Formula & Space group & System & Functional & Remark & Result \\
\hline
TaN & P-6m2 & dissolved Pt, rich limits set by the pure elements or spontaneous vacancies, ignoring other compounds & r2SCAN & not checked against measurements; this route is in doubt & equilibrium activation energy of diffusion as an interstitial, from its most stable site (Ta-rich) 10.22 eV; equilibrium activation energy of diffusion as an interstitial, from its most stable site (N-rich) 12.88 eV \\
NiSi2 & Fm-3m & dissolved Ir, Δμi ≤ 0 and vacancy E_f ≥ 0 as the only bounds on the rich limits, no limits from other compounds & RPBE on r²SCAN geometries & not checked against measurements & equilibrium activation energy of diffusion as an interstitial, from its most stable site (Ni-rich) 4.03 eV; equilibrium activation energy of diffusion as an interstitial, from its most stable site (Si-rich) 4.76 eV \\
WSi2 & I4/mmm & dissolved Ga, Δμi ≤ 0 and vacancy E_f ≥ 0 as the only bounds on the rich limits, no limits from other compounds & r2SCAN & not checked against measurements; may not be converged with the cell's size; a lower, disordered structure isn't counted; this route is in doubt & equilibrium activation energy of diffusion as an interstitial, from its most stable site (W-rich) 6.92 eV; equilibrium activation energy of diffusion as an interstitial, from its most stable site (Si-rich) 6.46 eV \\
ZrC & Fm-3m & dissolved Mo, rich limits set by the pure elements or spontaneous vacancies, ignoring other compounds & RPBE on r²SCAN geometries & not checked against measurements & equilibrium activation energy of diffusion as an interstitial, from its most stable site (Zr-rich) 8.03 eV; equilibrium activation energy of diffusion as an interstitial, from its most stable site (C-rich) 8.91 eV \\
RuSi & Pm-3m & dissolved Cr, Δμi ≤ 0 and vacancy E_f ≥ 0 as the only bounds on the rich limits, no limits from other compounds & r2SCAN & not checked against measurements; this route is in doubt & equilibrium activation energy of diffusion as an interstitial, from its most stable site (Ru-rich) 7.22 eV; equilibrium activation energy of diffusion as an interstitial, from its most stable site (Si-rich) 7.48 eV \\
WC & P-6m2 & dissolved Pd, Δμi ≤ 0 and vacancy E_f ≥ 0 as the only bounds on the rich limits, no limits from other compounds & r2SCAN & not checked against measurements & equilibrium activation energy of diffusion as an interstitial, from its most stable site (W-rich) 9.68 eV; equilibrium activation energy of diffusion as an interstitial, from its most stable site (C-rich) 10.14 eV \\
Ni3Si & Pm-3m & dissolved Ag, rich limits set by the pure elements or spontaneous vacancies, ignoring other compounds & optB86b-vdW on r²SCAN geometries & not checked against measurements & equilibrium activation energy of diffusion as an interstitial, from its most stable site (Ni-rich) 4.82 eV; equilibrium activation energy of diffusion as an interstitial, from its most stable site (Si-rich) 5.10 eV \\
Hf & P63/mmc & dissolved Li & optB86b-vdW on r²SCAN geometries & the same calculation in r2SCAN missed its lab check & equilibrium activation energy of diffusion as an interstitial, from its most stable site 2.29 eV \\